Computed values

* ordered PbS0.25Se0.5Te0.25 (R3m): PET-OMat-S (machine-learned potential) E_form -0.51 eV per atom
* Ba2PdSn3 (Fmmm): DFT (r2SCAN) lattice constant a 9.530 Å, unit cell dimension b 10.12 Å, cell parameter along the c axis 16.52 Å
* Zr6AlC4 (P21/m), Cd substituting for Al, 1 in 4: DFT (PBEsol) electronic density of states near the Fermi level (within about 0.4 eV) 0.376 states/eV per atom
* Ti3Mo2Si3C8 (P3m1): DFT (r2SCAN) E_form -0.04 eV per atom
* Zr2Pd2AlSb (I-42d): DFT (r2SCAN) bulk modulus B_0 128 GPa
* ordered Sn0.25Si0.75Se2 (C2): MACE-MPA-0 (machine-learned potential) VRH shear modulus G 12.00 GPa, Young's modulus (Voigt–Reuss–Hill average) 29.83 GPa, maximum zone-centre phonon frequency ω_max of the modelled cell 392.3 1/cm, Voigt-Reuss-Hill Poisson ratio ν_VRH 0.243, isotropic aggregate V_P 2.977 km/s, polycrystalline shear wave velocity 1.734 km/s
* K2PdF4 (C2/m), (110) face, film thickness 15.0 Å: DFT (LDA) computed E_g (direct) 1.926 eV
* Zr6NO2 (Pnnm), (001) face, film thickness 19.4 Å: MACE-MPA-0 (machine-learned potential) specific surface energy 1.53 J/m2